We ran DFT (r2SCAN) on Sr₂YPSe₆ (space group I4/mcm) (remark: the magnetic order is undecided) and found that its largest atomic moment is 0.45 μB, its magnetisation is 0.00 T, its size of the spin polarisation at Fermi level is 0.00 % and its lead of parallel spins over the best other order is -1 meV per magnetic atom.

When CsBaBi (space group F-43m) is calculated with r2SCAN+rVV10, the formation energy is -0.77 eV per atom.

We ran DFT (r2SCAN) on W₉C (space group I4/mmm) and found that its formation energy is 0.11 eV per atom.

When CeFeInCl6 (space group P42nm) is calculated with r2SCAN+U (remark: not an altermagnet, but too close in energy to one to be ranked), the spin polarisation of a current along its best direction is 0.00 %, the largest altermagnetic splitting is 0.00 eV and the mean altermagnetic splitting is 0.000 eV.